Calculated properties

Compound; Space group; Method; Calculated band gap with spin-orbit coupling [eV]
Ta₆WRu₅ intermetallic; Immm, No. 71; r²SCAN; 0.00